Task: estimate the r²SCAN result for the (11-2) surface of CaNbO4 [P21/c].
Answer: surface energy γ 0.86 J/m2